β-Al₁.₂₅Ga₀.₇₅O₃/β-Al₀.₅Ga₁.₅O₃ heterojunction, strained to β-Al₁.₂₅Ga₀.₇₅O₃ (−201) by a dielectric-dependent hybrid + SOC (remark: this method failed a lab check: barrier for holes) => hole barrier from β-Al₁.₂₅Ga₀.₇₅O₃ into β-Al₀.₅Ga₁.₅O₃ -0.255 eV
β-Al₀.₂₅In₀.₅Ga₁.₂₅O₃/β-Al₀.₇₅In₀.₅Ga₀.₇₅O₃ heterojunction, strained to β-Al₀.₂₅In₀.₅Ga₁.₂₅O₃ (−201) by a dielectric-dependent hybrid + SOC (remark: this method failed a lab check: barrier for holes) => hole barrier from β-Al₀.₂₅In₀.₅Ga₁.₂₅O₃ into β-Al₀.₇₅In₀.₅Ga₀.₇₅O₃ 0.112 eV
β-Al1.25In0.25Ga0.5O3/β-Al0.75In0.25GaO3 on β-Ga2O3(001) by a dielectric-dependent hybrid + SOC (remark: this method failed a lab check: barrier for holes) => hole barrier from β-Al₁.₂₅In₀.₂₅Ga₀.₅O₃ into β-Al₀.₇₅In₀.₂₅GaO₃ -0.224 eV
BaZrO₃/BaSn₀.₂₅Ti₀.₇₅O₃ heterojunction, strained to LaInO₃ (001) by a dielectric-dependent hybrid + SOC => hole barrier from BaZrO₃ into BaSn₀.₂₅Ti₀.₇₅O₃ -0.590 eV, computed energy gap of BaZrO₃ 5.27 eV, computed energy gap of BaSn₀.₂₅Ti₀.₇₅O₃ 3.34 eV
Ge/GaP₀.₅₆₂₅Sb₀.₄₃₇₅ heterojunction, strained to GaAs (110) by HSE06 + SOC => hole barrier from Ge into GaP₀.₅₆₂₅Sb₀.₄₃₇₅ 0.276 eV, computed energy gap of Ge 0.711 eV, computed energy gap of GaP₀.₅₆₂₅Sb₀.₄₃₇₅ 1.21 eV
PbHfO₃/Sr₀.₅Pb₀.₅ZrO₃ heterojunction, strained to PbHfO₃ (001) by a dielectric-dependent hybrid + SOC => hole barrier from PbHfO₃ into Sr₀.₅Pb₀.₅ZrO₃ -0.0458 eV, computed energy gap of PbHfO₃ 3.48 eV, computed energy gap of Sr₀.₅Pb₀.₅ZrO₃ 4.29 eV
Al₀.₁₈₇₅Ga₀.₈₁₂₅N/AlN heterojunction, strained to In₀.₁₂₅Al₀.₈₇₅N (10−10) by HSE06 + SOC (remark: this method failed a lab check: barrier for holes) => hole barrier from Al₀.₁₈₇₅Ga₀.₈₁₂₅N into AlN 0.734 eV
SrSnO₃/Sr₀.₅Ca₀.₅ZrO₃ heterojunction, strained to Sr₀.₅Ca₀.₅ZrO₃ (001) by a dielectric-dependent hybrid + SOC => hole barrier from SrSnO₃ into Sr₀.₅Ca₀.₅ZrO₃ -0.102 eV, computed energy gap of SrSnO₃ 4.22 eV, computed energy gap of Sr₀.₅Ca₀.₅ZrO₃ 6.00 eV
β-In₀.₂₅Ga₁.₇₅O₃/β-Al₀.₂₅In₀.₂₅Ga₁.₅O₃ heterojunction, strained to β-Al₀.₂₅Ga₁.₇₅O₃ (001) by a dielectric-dependent hybrid + SOC (remark: this method failed a lab check: barrier for holes) => hole barrier from β-In₀.₂₅Ga₁.₇₅O₃ into β-Al₀.₂₅In₀.₂₅Ga₁.₅O₃ 0.0133 eV
β-In₀.₅Ga₁.₅O₃/β-AlIn₀.₅Ga₀.₅O₃ heterojunction, strained to β-In₀.₅Ga₁.₅O₃ (−201) by a dielectric-dependent hybrid + SOC (remark: this method failed a lab check: barrier for holes) => hole barrier from β-In₀.₅Ga₁.₅O₃ into β-AlIn₀.₅Ga₀.₅O₃ 0.164 eV
SrSn₀.₂₅Ti₀.₇₅O₃/La₀.₅Bi₀.₅Al₀.₅Ga₀.₅O₃ heterojunction, strained to SrTiO₃ (001) by a dielectric-dependent hybrid + SOC => hole barrier from SrSn₀.₂₅Ti₀.₇₅O₃ into La₀.₅Bi₀.₅Al₀.₅Ga₀.₅O₃ -0.467 eV, computed energy gap of SrSn₀.₂₅Ti₀.₇₅O₃ 3.81 eV, computed energy gap of La₀.₅Bi₀.₅Al₀.₅Ga₀.₅O₃ 4.21 eV
β-Al₀.₅In₀.₂₅Ga₁.₂₅O₃/β-Al₁.₅Ga₀.₅O₃ heterojunction, strained to β-Al₀.₅Ga₁.₅O₃ (−201) by a dielectric-dependent hybrid + SOC (remark: this method failed a lab check: barrier for holes) => hole barrier from β-Al₀.₅In₀.₂₅Ga₁.₂₅O₃ into β-Al₁.₅Ga₀.₅O₃ 0.586 eV
KTa₀.₅Nb₀.₅O₃/K₀.₅Na₀.₅NbO₃ heterojunction, strained to GdScO₃ (001) by a dielectric-dependent hybrid + SOC => hole barrier from KTa₀.₅Nb₀.₅O₃ into K₀.₅Na₀.₅NbO₃ -0.114 eV, computed energy gap of KTa₀.₅Nb₀.₅O₃ 3.33 eV, computed energy gap of K₀.₅Na₀.₅NbO₃ 3.02 eV
In0.25Al0.75N/In0.1875Al0.375Ga0.4375N on ZnO(0001) by HSE06 + SOC (remark: this method failed a lab check: barrier for holes) => hole barrier from In₀.₂₅Al₀.₇₅N into In₀.₁₈₇₅Al₀.₃₇₅Ga₀.₄₃₇₅N -0.166 eV
β-Al0.25In0.25Ga1.5O3/β-Al0.25Ga1.75O3 on β-Ga2O3(010) by a dielectric-dependent hybrid + SOC (remark: this method failed a lab check: barrier for holes) => hole barrier from β-Al₀.₂₅In₀.₂₅Ga₁.₅O₃ into β-Al₀.₂₅Ga₁.₇₅O₃ -0.00999 eV
LaScO3/La0.5Bi0.5LuO3 on La0.5Bi0.5LuO3(001) by a dielectric-dependent hybrid + SOC => hole barrier from LaScO₃ into La₀.₅Bi₀.₅LuO₃ -0.657 eV, computed energy gap of LaScO₃ 5.95 eV, computed energy gap of La₀.₅Bi₀.₅LuO₃ 3.99 eV
Al₀.₆₈₇₅Ga₀.₃₁₂₅N/Al₀.₁₈₇₅Ga₀.₈₁₂₅N heterojunction, strained to GaN (0001) by HSE06 + SOC (remark: this method failed a lab check: barrier for holes) => hole barrier from Al₀.₆₈₇₅Ga₀.₃₁₂₅N into Al₀.₁₈₇₅Ga₀.₈₁₂₅N -0.273 eV
Al0.4375Ga0.5625As/Si0.125Ge0.875 on GaAs(110) by HSE06 + SOC => hole barrier from Al₀.₄₃₇₅Ga₀.₅₆₂₅As into Si₀.₁₂₅Ge₀.₈₇₅ -0.796 eV, computed energy gap of Al₀.₄₃₇₅Ga₀.₅₆₂₅As 1.92 eV, computed energy gap of Si₀.₁₂₅Ge₀.₈₇₅ 0.764 eV
SrHfO₃/LaScO₃ heterojunction, strained to PbHfO₃ (001) by a dielectric-dependent hybrid + SOC => hole barrier from SrHfO₃ into LaScO₃ -0.520 eV, computed energy gap of SrHfO₃ 6.43 eV, computed energy gap of LaScO₃ 6.09 eV
LaScO₃/LaYO₃ heterojunction, strained to Ba₀.₅Pb₀.₅Zr₀.₂₅Sn₀.₇₅O₃ (001) by a dielectric-dependent hybrid + SOC => hole barrier from LaScO₃ into LaYO₃ 0.112 eV, computed energy gap of LaScO₃ 6.07 eV, computed energy gap of LaYO₃ 6.83 eV
MgS₀.₁₈₇₅Se₀.₈₁₂₅/InP heterojunction, strained to InP (110) by HSE06 + SOC => hole barrier from MgS₀.₁₈₇₅Se₀.₈₁₂₅ into InP -1.46 eV, computed energy gap of MgS₀.₁₈₇₅Se₀.₈₁₂₅ 3.60 eV, computed energy gap of InP 1.38 eV
Al₀.₅Ga₀.₅As/Zn₀.₆₈₇₅Cd₀.₃₁₂₅S heterojunction, strained to GaAs (110) by HSE06 + SOC => hole barrier from Al₀.₅Ga₀.₅As into Zn₀.₆₈₇₅Cd₀.₃₁₂₅S 1.26 eV, computed energy gap of Al₀.₅Ga₀.₅As 1.94 eV, computed energy gap of Zn₀.₆₈₇₅Cd₀.₃₁₂₅S 2.57 eV
LaInO3/SrZrO3 on BaSn0.5Ti0.5O3(001) by a dielectric-dependent hybrid + SOC => hole barrier from LaInO₃ into SrZrO₃ 0.691 eV, computed energy gap of LaInO₃ 4.87 eV, computed energy gap of SrZrO₃ 5.91 eV
In₀.₁₈₇₅Al₀.₈₁₂₅N/GaN heterojunction, strained to In₀.₁₈₇₅Al₀.₈₁₂₅N (0001) by HSE06 + SOC (remark: this method failed a lab check: barrier for holes) => hole barrier from In₀.₁₈₇₅Al₀.₈₁₂₅N into GaN -0.134 eV